Simulation summary

[PBEsol ΔSCF on r2SCAN+rVV10 geometries] hydroxylated monoclinic HfO2(-111), with 2.3 terminal OH and 2.3 bridging OH per nm², surface Hf atom (bonded to 6 O, and to Si of the adsorbate; 1.5 Å below the adsorbate-free surface's top heavy atom) beside intact adsorbed SiH2, coverage 0.76 per nm² (remark: its lab check passed, but had no case like this; its calibration, in a metal, may not carry over; less sure for a transition metal in a compound): binding energy E_b of the hafnium 4f7/2 level with respect to the vacuum level of the surface without adsorbates (calibrated to one measured line) = 20.64 eV